Simulation summary

1. lithium aluminate (LiAlO2) (I41/amd): r2SCAN + SOC hole-band spin splitting 0.00 meV, spin-splitting coefficient α_VB 0.00 eV Å, SOC-induced conduction-band spin splitting 0.00 meV, coefficient α of the linear-in-k spin splitting in the conduction band 0.00 eV Å
2. Cd4Be3Si3O12S (P-43n): r2SCAN + SOC hole-band spin splitting 0.00 meV, SOC-induced conduction-band spin splitting 0.00 meV